Calculated properties

WMoN2 (P3m1), (11-20) surface, 8.7 Å film by r2SCAN -> surface energy 1.3 J/m²
Ni (nickel), (110) surface, film 14.7 angstroms in thickness by PBEsol -> average nearest-neighbor distance 2.406 Å, film thickness (nucleus to nucleus) 13.28 Å, separation of the closest pair of atoms 2.361 Å
FeMgF4, slab cut parallel to the (100) plane, t_film ≈ 10 Å, surface ∥ parent {110}_tet by r2SCAN -> magnetic moment per atom 0.7 μB per atom
In2SeS (R3m, rhombohedral), two-dimensional (2D) nanosheet, 4-layer stack by RPBE+D3 (remark: doubtful) -> IP 5.2 eV
Pt2Se3Te (P-3m1, trigonal), neutral vacancy on the selenium sublattice (site 2 of 3), 36 atoms per supercell, pure elements as reference by PET-OMAD-S (machine-learned potential) (remark: doubtful: it includes the strain energy of another functional's geometry) -> E_f 2.0 eV
SnGeSi6 (Cm, monoclinic) by LDA -> computed band gap 0.4 eV
Al2NiPt (100) surface (Pmn21, orthorhombic), film 8.3 angstroms in thickness by PBEsol -> computed band gap 0.0 eV
SrBaSi4 (P2/m, monoclinic), substitutional rubidium impurity at the barium site, 1-in-4 replacement by PBEsol -> substitution energy 1.6 eV